## low quartz (SiO₂), complex formed by Si-site Zr and a Cu interstitial defect (Zr_Si–Cuᵢ), charge state 0, total spin 1/2, approximate point group C1
HSE06 results
remark: this charge is never the stable one
sum of Cu atomic spin populations: 0.42 electrons
sum of O atomic spin populations: 0.34 electrons
sum of Si atomic spin populations: 0.01 electrons
sum of Zr atomic spin populations: 0.23 electrons

## B4 ZnO, complex formed by Zn-site Cu and O-site S (Cu_Zn–S_O), charge state +2, total spin 1/2, approximate point group C1
HSE06 results
sum of Cu atomic spin populations: 0.56 electrons
sum of O atomic spin populations: 0.22 electrons
sum of S atomic spin populations: 0.18 electrons
sum of Zn atomic spin populations: 0.03 electrons

## monoclinic HfO2 (P21/c), Y on Hf's site next to interstitial Cu, charge -1, spin 1/2, about C1 symmetry
DD-PBE0 on HSE06 geometries results
remark: this charge is never the stable one
sum of Cu atomic spin populations: 0.26 electrons
sum of Hf atomic spin populations: 0.37 electrons
sum of O atomic spin populations: 0.36 electrons
sum of Y atomic spin populations: 0.00 electrons

## rutile GeO₂, Ge-site Cu (Cu_Ge), q = +1, S = 2, near-C2v point group
DD-PBE0 on HSE06 geometries results
sum of Cu atomic spin populations: 1.12 electrons
sum of Ge atomic spin populations: -0.04 electrons
sum of O atomic spin populations: 2.92 electrons